According to RPBE//r2SCAN+rVV10, the reaction O-AlMeCl* + N2H4 → O-AlCl(NHNH2)* + CH4 (co-reactant's ligand exchange; following O-H* + AlMe2Cl → O-AlMeCl* + CH4; the grafted Al is bonded to one O and one OH of the surface) on α-cristobalite SiO2(101) with 4.9 single silanols per nm² (1.63 nm² cell) (remark: not checked against measurements; includes a rearrangement of the surface) has an initial-state adsorption energy ΔE_ads (negative if energetically favourable) of -0.87 eV.

According to HSE06-D3(BJ)//r2SCAN+rVV10, the etch step (*Si)2SiBr2 + HCl(g) → (*Si)SiBr2Cl + *SiH (HCl breaking the Si-Si back bond; once the site has reacted with 1 Br2) on bromine-passivated Si(100)-2×1 surface with one bromine atom on each dimer atom (A_cell = 1.18 nm²) (remark: not checked against measurements; includes the strain of a crowded layer; one ligand starts as a bridge to another atom) has a binding energy of the reactant to the surface (negative if bound) of -0.23 eV, a reaction energy ΔEr (product relative to isolated reactants) of 0.24 eV and a reaction energy E_rxn of product formation at the best site located, referenced to infinitely separated reactants of -0.65 eV.